Calculated properties

| formula | space group | case | theory | remark | substitutional energy [eV] |
|---|---|---|---|---|---|
| ordered Hf0.75Ti0.25SeTe | P3m1, #156 | tantalum atom occupying a hafnium lattice site (TaHf) (next to 3 Se and 3 Te), 1/9 substitution | DFT (LDA) | doubtful: it includes the strain energy of another functional's geometry | 1.61 |